We ran r²SCAN on orthorhombic Co6NbTa (Pmm2, No. 25) and found that its density of states within about 0.2 eV of the Fermi level is 0.711 states/eV per atom, its spin polarisation near the Fermi level is -49.66 %, its shear modulus (Hill average) is 85.62 GPa, its Young's modulus (Hill average) is 225.7 GPa, its largest spin moment on one atom is 1.516 μB and its Poisson's ratio (Hill average) is 0.318.
When TiCu3 (Pm-3m) is calculated with optB88-vdW, the density of states within about 0.2 eV of the Fermi level is 1.405 states/eV per atom, the mean Fermi velocity is 2.356 10⁵ m/s, the spin polarisation near the Fermi level is 34.96 %, the elastic constant C12 is 127.1 GPa, the elastic constant C44 is 53.37 GPa and the largest spin moment on one atom is 0.888 μB.
We ran LDA on trigonal Hf2Se3Te3Zr (P3m1, No. 156) and found that its density of states within about 0.2 eV of the Fermi level is 0.223 states/eV per atom.
When GeSiC3 (Imm2) (at 2.5 GPa) is calculated with PBEsol, the density of states within about 0.2 eV of the Fermi level is 0.080 states/eV per atom.
We ran HSE06 on tetragonal LaPb2PtSi (I4mm, No. 107) and found that its density of states within about 0.2 eV of the Fermi level is 0.250 states/eV per atom.
We ran AM05 on tetragonal AuCu2In2NiTi2 (P-4m2, No. 115) and found that its density of states within about 0.2 eV of the Fermi level is 0.332 states/eV per atom.
When orthorhombic Ag4Au3Sr2 (Fmmm, No. 69) is calculated with PBEsol, the density of states within about 0.2 eV of the Fermi level is 0.330 states/eV per atom.
When Heusler Co2MnSi (Fm-3m, No. 225) (-1% biaxial strain in the (111) plane) is calculated with PBEsol, the density of states within about 0.2 eV of the Fermi level is 0.300 states/eV per atom, the mean Fermi velocity is 5.186 10⁵ m/s, the spin polarisation near the Fermi level is 96.11 %, the largest spin moment on one atom is 2.921 μB, the energy relative to the unstrained cell is 3.554 meV/atom and the mean in-plane stress, positive in tension is -5.331 GPa. As measured, unstrained Co2MnSi (Heusler, Fm-3m) has an ordered moment of 3.57 μB (for Mn).